- amorphous SiO2 surface bearing 4.1 OH groups per nm², reaction O-H* + AlMe3 → O-AlMe2* + CH4 (AlMe3 = trimethylaluminium) at a full inhibitor layer of bis(dimethylamino)dimethylsilane (bound by SiMe2(NMe2)2 + H* → SiC4H12N* + C2H7N; 2.1 per nm²), less one molecule per cell,, 1.45 nm² surface unit cell, gas-phase pressure of 10 Pa: transition-state theory on rev-vdW-DF2//r2SCAN+rVV10 (remark: not checked against measurements; one patch of a glass that a learned potential made; the reference layer relaxed to a lower form; the slab has a lower form; with estimated vibrations) log10 of the net turnover frequency in s⁻¹ at 150 °C, neglecting competing reactions 2.7, log10 of the net turnover frequency in s⁻¹ at 250 °C, neglecting competing reactions 2.1, log10 of the net turnover frequency in s⁻¹ at 350 °C, neglecting competing reactions 1.7
- bare W(110), reaction HfI4 → HfI3* + I* at a full inhibitor layer of aniline (bound by aniline → C6H6N* + ½ H2; 2.0 per nm²), less one molecule per cell,, 1.48 nm² cell, gas at 10 Pa: transition-state theory on r2SCAN+rVV10 (remark: not checked against measurements; from a constrained structure, not a true saddle; the product can fall back, so it assumes a further step that takes 1 s; with estimated vibrations) log10 of the net turnover frequency in s⁻¹ at 150 °C, neglecting competing reactions 2.6, log10 of the net turnover frequency in s⁻¹ at 250 °C, neglecting competing reactions 2.2, log10 of the net turnover frequency in s⁻¹ at 350 °C, neglecting competing reactions 2.0
- OH/NH-covered β-Si3N4(0001), with 6.0 OH nm⁻² and 6.0 NH nm⁻², reaction O-H* + Ru(EtCp)(dmpd) → O-Ru(EtCp)* + Hdmpd (Ru(EtCp)(dmpd) = (2,4-dimethylpentadienyl)(ethylcyclopentadienyl)ruthenium), 1.50 nm² surface unit cell, gas-phase pressure of 10 Pa: transition-state theory on HSE06-D3(BJ)//r2SCAN+rVV10 (remark: r2SCAN+rVV10 missed its lab check on sticking probabilities; the slab has a lower form) log10 of the net turnover frequency in s⁻¹ at 150 °C, neglecting competing reactions -8.1, log10 of the net turnover frequency in s⁻¹ at 250 °C, neglecting competing reactions -5.4, log10 of the net turnover frequency in s⁻¹ at 350 °C, neglecting competing reactions -3.8, log10 of the net turnover frequency in s⁻¹ at 450 °C, neglecting competing reactions -3.1
- amorphous Al2O3 surface bearing 7.2 OH groups per nm², reaction O-H* + MoOCl4 → O-MoOCl3* + HCl at a full inhibitor layer of aniline (bound by aniline + OH* → C6H6N* + H2O; 4.5 per nm²), less one molecule per cell,, 1.11 nm² surface unit cell, gas-phase pressure of 10 Pa: transition-state theory on r2SCAN+rVV10 (remark: not checked against measurements; from a constrained structure, not a true saddle; one patch of a glass that a learned potential made; the slab has a lower form; the true top may be higher; with estimated vibrations) log10 of the net turnover frequency in s⁻¹ at 250 °C, neglecting competing reactions -6.9, log10 of the net turnover frequency in s⁻¹ at 400 °C, neglecting competing reactions -5.5, log10 of the net turnover frequency in s⁻¹ at 550 °C, neglecting competing reactions -4.5